DFT results

[HISS] CaSiSe3 (Pm-3m): lowest optical phonon at the zone centre (negative if imaginary) = -151.5 cm⁻¹
[PET-OMat-S (machine-learned potential)] VRuGa (P6_3/mmc, no. 194): lowest optical phonon at the zone centre (negative if imaginary) = -107.4 cm⁻¹
[hybrid DFT (HSE06)] La2CoIn8 (P4/mmm): lowest optical phonon at the zone centre (negative if imaginary) = 46.74 cm⁻¹
[DFT (PBEsol)] BaFeRhO6 (P312) (remark: doubtful): lowest optical phonon at the zone centre (negative if imaginary) = 91.15 cm⁻¹
[PET-OMat-S (machine-learned potential)] BaCo3Ni2 (P6/mmm): lowest optical phonon at the zone centre (negative if imaginary) = 48.59 cm⁻¹
[PET-OMAD-S (machine-learned potential)] Ga4Al2N5Sb (Cm, no. 8) (remark: doubtful: it relaxed to a cell whose proportions differ from the given one's by over 8%): lowest optical phonon at the zone centre (negative if imaginary) = 63.97 cm⁻¹
[rVV10] C6H12N2S4 (P-1, no. 2), at 4 GPa: lowest optical phonon at the zone centre (negative if imaginary) = 90.57 cm⁻¹
[MACE-MPA-0 (machine-learned potential)] Ge2SnTiO6 (Fm-3m, no. 225): lowest optical phonon at the zone centre (negative if imaginary) = -254.2 cm⁻¹
[SevenNet-l3i5 (machine-learned potential)] LuCuO3 (R-3c): lowest optical phonon at the zone centre (negative if imaginary) = -124.5 cm⁻¹
[SevenNet-l3i5+D3(BJ) (machine-learned potential)] Cs2KSnOF5 (I4mm, no. 107): lowest optical phonon at the zone centre (negative if imaginary) = 26.15 cm⁻¹
[PET-OMat-S (machine-learned potential)] Hf2Ta3N4 (P-3m1, no. 164): lowest optical phonon at the zone centre (negative if imaginary) = 39.86 cm⁻¹
[r2SCAN+rVV10] TiVS2Se2 (P-3m1): lowest optical phonon at the zone centre (negative if imaginary) = 34.69 cm⁻¹
[PET-OMAD-S (machine-learned potential)] Rb4HClBr2 (P2/m, no. 10): lowest optical phonon at the zone centre (negative if imaginary) = 33.62 cm⁻¹
[DFT (PBEsol)] LiNO3 (R-3c, no. 167), +1.5% uniaxial strain along [1-100], other dimensions held: lowest optical phonon at the zone centre (negative if imaginary) = 124.6 cm⁻¹, mean electronic relative permittivity = 2.693, long-wavelength refractive index (mean over directions) = 1.641; vs observed: unstrained LiNO3 (R-3c): refractive index 1.435 (at 589 nm, along c)
[rev-vdW-DF2] NaHSe (P4/nmm) (remark: doubtful: two programs disagree under rev-vdW-DF2): lowest optical phonon at the zone centre (negative if imaginary) = -57.86 cm⁻¹
[DFT (r2SCAN)] SiO2 (I4_1/amd, no. 141), -1% uniaxial strain along [100]: lowest optical phonon at the zone centre (negative if imaginary) = -42.47 cm⁻¹, mean electronic relative permittivity = 1.820, long-wavelength refractive index (mean over directions) = 1.349; vs observed: unstrained SiO2 (amorphous): electronic permittivity 2.098 (extrapolated from visible refractive index, refractive index dispersion); unstrained SiO2 (quartz, P3121): refractive index 1.54 (natural)
[EAM (force field)] TiTaPt2AlCu3 (Pmm2, no. 25) (remark: doubtful: it relaxed to a cell whose proportions differ from the given one's by over 8%): lowest optical phonon at the zone centre (negative if imaginary) = 79.69 cm⁻¹
[PET-OMAD-S (machine-learned potential)] Ti6Y2N (P-3m1): lowest optical phonon at the zone centre (negative if imaginary) = 103.4 cm⁻¹
[PET-OMat-S (machine-learned potential)] CoNi5 (C2/m, no. 12): lowest optical phonon at the zone centre (negative if imaginary) = 144.1 cm⁻¹
[SevenNet-l3i5 (machine-learned potential)] La4SiGe3 (Cm, no. 8): lowest optical phonon at the zone centre (negative if imaginary) = 63.36 cm⁻¹
[MACE-MPA-0 (machine-learned potential)] Mg2RuPdZn (Imm2, no. 44) (remark: doubtful: it relaxed to a cell whose proportions differ from the given one's by over 8%): lowest optical phonon at the zone centre (negative if imaginary) = 17.46 cm⁻¹
[MACE-MPA-0 (machine-learned potential)] ScNi3Si2 (P6/mmm): lowest optical phonon at the zone centre (negative if imaginary) = 51.88 cm⁻¹
[HISS] Ba3Al2Ge2 (Immm, no. 71): lowest optical phonon at the zone centre (negative if imaginary) = 53.65 cm⁻¹
[PET-OMat-S (machine-learned potential)] Co5Pt6 (Immm, no. 71): lowest optical phonon at the zone centre (negative if imaginary) = 52.22 cm⁻¹